DFT results

## Ir4SiGe (Pmc21), 1 + 1 superlattice
r2SCAN results
mean bond length at the Ge site for 7-fold coordination: 2.536 Å